Crystal	Symmetry	Case	Theory	Remark	Result
HfGeS2	R-3m	on the lattice of HfSnS2	PBEsol	-	density of states within about 0.2 eV of the Fermi level 0.434 states/eV per atom; mean Fermi velocity 6.674 10⁵ m/s; Drude plasma energy (mean over directions) 4.954 eV; Drude plasma energy (in the basal plane) 5.397 eV; Drude plasma energy (along c) 3.922 eV; resistivity times mean free path, ρλ (mean over directions) 14.18 10⁻¹⁶ Ω m²
Ga4BP4Sb	R3m	at 3 GPa	rev-vdW-DF2	-	density of states within about 0.2 eV of the Fermi level 0.117 states/eV per atom
AuCuDy2	Fm-3m	shear strain of +3% between the [110] and [001] directions	PBEsol	doubtful	density of states within about 0.2 eV of the Fermi level 3.952 states/eV per atom; energy relative to the unstrained cell -50.57 meV/atom
ZrRhPdAu	Pmmm	+1.6% uniaxial strain along [010]	HSE06	-	density of states within about 0.2 eV of the Fermi level 0.138 states/eV per atom; energy relative to the unstrained cell 2.573 meV/atom; uniaxial stress, positive in tension 3.125 GPa
YRe2Ga2C	P4/mmm	-	r2SCAN	-	density of states within about 0.2 eV of the Fermi level 0.419 states/eV per atom
MnP-type NiSi	Pnma	+1% uniaxial strain along [100]	HSE06	-	density of states within about 0.2 eV of the Fermi level 0.214 states/eV per atom; energy relative to the unstrained cell 0.643 meV/atom; uniaxial stress, positive in tension 1.204 GPa
platinum ditelluride	P-3m1	-	rVV10	-	density of states within about 0.2 eV of the Fermi level 0.461 states/eV per atom
ordered Al0.5In0.5Pt	Cmcm	-	HISS	-	density of states within about 0.2 eV of the Fermi level 0.229 states/eV per atom
ZnCuMg6	I4/mmm	-	PBEsol	-	density of states within about 0.2 eV of the Fermi level 0.375 states/eV per atom; shear modulus (Hill average) 18.43 GPa; Young's modulus (Hill average) 48.79 GPa; elastic constant C11 84.86 GPa; elastic constant C12 15.54 GPa; elastic constant C13 42.37 GPa
L12 Rh3Ti	-	under uniaxial strain of +3% in the [001] direction	HSE06	-	density of states within about 0.2 eV of the Fermi level 0.610 states/eV per atom; mean Fermi velocity 5.499 10⁵ m/s; energy relative to the unstrained cell 11.26 meV/atom; uniaxial stress, positive in tension 8.895 GPa
PdNi2Al	P4/mmm	at 2.5 GPa	r²SCAN+SOC	-	density of states within about 0.2 eV of the Fermi level 0.617 states/eV per atom; largest spin moment on one atom 0.419 μB; largest orbital moment on one atom, in size 0.027 μB
SnIn	P6_3/mmc	-	optB86b-vdW	-	density of states within about 0.2 eV of the Fermi level 0.532 states/eV per atom
AlV2	Cmcm	-	r²SCAN+D3(BJ)	-	density of states within about 0.2 eV of the Fermi level 0.817 states/eV per atom
ordered Si0.5Ge0.125Sn0.375	Cmm2	biaxial ε_∥ = +4.5%, (001) plane	v2-sregTM	-	density of states within about 0.2 eV of the Fermi level 0.041 states/eV per atom
SnGaAl5	P4/mmm	-	LDA	-	density of states within about 0.2 eV of the Fermi level 0.403 states/eV per atom
Hf2CSn MAX phase	-	shear strain of +2.25% between the [1-100] and [0001] directions	r2SCAN	-	density of states within about 0.2 eV of the Fermi level 0.356 states/eV per atom; energy relative to the unstrained cell 2.967 meV/atom; shear stress 2.391 GPa